{"formula": "V_O+2H defect near the interface of Al₂O₃ on GaAs(001) with an As-terminated surface", "case": "a-Al₂O₃, 1.8 Å from interface 1 = upper As-terminated GaAs(001) surface in contact with Al₂O₃", "xc": "hybrid DFT (HSE06)", "remark": "one site in one model; a metastable level; the passivant doesn't stay bonded at the defect; its depth differs with its charge; this method missed its lab check", "Fermi level position above the GaAs VBM where the stable charge state changes between +2 and +1 [eV]": 0.54}
{"formula": "a Ga vacancy near the interface of HfO2 on GaAs(110)", "case": "3.3 Å into the GaAs from interface 2, the lower (110) face of GaAs against HfO2, at a site bonded to 4 As", "xc": "hybrid DFT (HSE06)", "remark": "one site in one model; the defect moves or rebonds away from this site; this method missed its lab check", "Fermi level position above the GaAs VBM where the stable charge state changes between +1 and -2 [eV]": 0.44, "E_CBM(GaAs) − ε(+1/-2) [eV]": 0.81, "+1/-2 trap level above the valence band edge of amorphous HfO₂ [eV]": 3.58, "(+1/-2) charge transition level below the CBM of amorphous HfO₂ [eV]": 1.98}